First-principles data

## rutile GeO2 in P4_2/mnm, no. 136, Ag incorporated on the Ge sublattice (Ag_Ge), charge -1, spin 1, about D2h symmetry, nucleus: O with 2 Ge at 1.82 Å and 1 Ag at 2.04 Å, 2.04 Å from the atom with the most spin, mean of 2 alike
hybrid DFT (HSE06) results
integrated p spin density inside the atomic PAW sphere: 0.114 electrons

## beta-N4Si3 in P6_3/m, no. 176, Si–B defect pair (Si_N–B_Si), charge +1, spin 1/2, on the N site with 3 Si at a mean 1.73 Å, about C1 symmetry, nucleus: N with 1 B at 1.51 Å and 2 Si at 1.74 to 1.75 Å, 2.78 Å from the atom with the most spin
hybrid DFT (HSE06) results
integrated p spin density inside the atomic PAW sphere: 0.081 electrons

## HfO4Zr in Pc, no. 7, Y–Al defect pair (Y_Zr–Al_Zr), polar orthorhombic phase, Hf and Zr in alternate (001) planes, charge -1, spin 1/2, about C1 symmetry, nucleus: O with 1 Al at 1.91 Å, 1 Hf at 2.30 Å and 1 Y at 2.58 Å, with the most spin
hybrid DFT (HSE06) results
remark: this charge is never the stable one
integrated p spin density inside the atomic PAW sphere: 0.606 electrons

## m-O2Zr, Au incorporated on the Zr sublattice (Au_Zr), charge 0, spin 1/2, about C1 symmetry, nucleus: O with 3 Zr at 2.08 to 2.18 Å and 1 O at 2.38 Å, 2.38 Å from the atom with the most spin
hybrid DFT (HSE06) results
remark: this charge is never the stable one
integrated p spin density inside the atomic PAW sphere: 0.148 electrons

## monoclinic HfO2 in P2_1/c, no. 14, Zr–La defect pair (Zr_Hf–La_Hf), charge +2, spin 3/2, about C1 symmetry, nucleus: O with 1 O at 2.10 Å and 4 Hf at 2.20 to 2.45 Å, 8.04 Å from the atom with the most spin
hybrid DFT (HSE06) results
integrated p spin density inside the atomic PAW sphere: 0.384 electrons

## α-Al2O3, Ir interstitial defect (Ir_i), charge 0, spin 1/2, about C1 symmetry, nucleus: O with 3 Al at 1.81 to 1.98 Å and 1 Ir at 2.05 Å, 2.05 Å from the atom with the most spin
hybrid DFT (HSE06) results
remark: this charge is never the stable one
integrated p spin density inside the atomic PAW sphere: 0.038 electrons

## tetragonal O4SiZr in I4_1/amd, no. 141, Al incorporated on the Si sublattice (Al_Si), charge +1, spin 1, about C2 symmetry, nucleus: O with 1 Si at 1.63 Å and 2 Zr at 2.13 to 2.32 Å, 2.79 Å from the atom with the most spin, mean of 2 alike
hybrid DFT (HSE06) results
remark: a lower, rearranged state exists
integrated p spin density inside the atomic PAW sphere: 0.034 electrons

## β-Ga2O3 in C2/m, no. 12, C–C defect pair (C_O–C_O), charge +1, spin 1/2, on the O site with 3 Ga at a mean 1.91 Å and the O site with 3 Ga at a mean 1.91 Å, about Ci symmetry, nucleus: O with 3 Ga at 1.83 to 1.92 Å, 2.9 Å from the atom with the most spin, mean of 2 alike
hybrid DFT (HSE06) results
integrated p spin density inside the atomic PAW sphere: 0.009 electrons

## low quartz (O2Si), Cd incorporated on the Si sublattice (Cd_Si), charge +2, spin 2, about C2 symmetry, nucleus: O with 2 Si at 1.59 to 1.63 Å, 2.49 Å from the atom with the most spin, mean of 2 alike
hybrid DFT (HSE06) results
remark: a lower, rearranged state exists; the ground state is unsure
integrated p spin density inside the atomic PAW sphere: 0.060 electrons

## orthorhombic N2OSi2 in Cmc2_1, no. 36, B–Al defect pair (B_Si–Al_Si), charge 0, spin 1, about C1 symmetry, nucleus: O with 1 B at 1.44 Å and 1 Si at 1.63 Å, 2.42 Å from the atom with the most spin
hybrid DFT (HSE06) results
integrated p spin density inside the atomic PAW sphere: 0.062 electrons

## AlN, N–Hf defect pair (N_i–Hf_Al), charge +1, spin 1/2, about C1 symmetry, nucleus: N with 1 N at 1.34 Å, 2 Al at 1.86 to 1.93 Å and 1 Hf at 2.14 Å, part of the defect, 1.34 Å from the atom with the most spin
hybrid DFT (HSE06) results
integrated p spin density inside the atomic PAW sphere: 0.190 electrons

## GaN, Cd–Ca defect pair (Cd_Ga–Ca_Ga), charge +1, spin 3/2, about C1 symmetry, nucleus: N with 2 Ga at 1.91 Å, 1 Cd at 2.16 Å and 1 Ca at 2.25 Å, 3.83 Å from the atom with the most spin
hybrid DFT (HSE06) results
remark: a state with opposed spins is lower; the ground state is unsure
integrated p spin density inside the atomic PAW sphere: 0.467 electrons

## BN in F-43m, Si on B's site next to Si on B's site, charge +1, spin 1/2, about C2v symmetry, nucleus: N with 4 B at 1.53 to 1.57 Å, 3.92 Å from the atom with the most spin, mean of 2 alike
hybrid DFT (HSE06) results
integrated p spin density inside the atomic PAW sphere: 0.003 electrons

## cubic Y2O3 in Ia-3, Ge on Y's site next to Ge on Y's site, charge -1, spin 1/2, on the Y site with 6 O at a mean 2.28 Å and the Y site with 6 O at a mean 2.28 Å, about C1 symmetry, nucleus: O with 3 Y at 2.17 to 2.21 Å, 2.75 Å from the atom with the most spin
hybrid DFT (HSE06) results
remark: this charge is never the stable one
integrated p spin density inside the atomic PAW sphere: 0.022 electrons

## HfSiO4 in I41/amd, B on Si's site next to a vacancy of O, charge +2, spin 1/2, about Cs symmetry, nucleus: O with 1 B at 1.41 Å and 1 Hf at 2.25 Å, with the most spin
hybrid DFT (HSE06) results
integrated p spin density inside the atomic PAW sphere: 0.628 electrons

## rutile SnO2 in P42/mnm, Cd on Sn's site, charge +1, spin 3/2, about C1 symmetry, nucleus: O with 2 Sn at 2.12 to 2.13 Å and 1 Cd at 2.31 Å, with the most spin, mean of 2 alike
hybrid DFT (HSE06) results
integrated p spin density inside the atomic PAW sphere: 0.693 electrons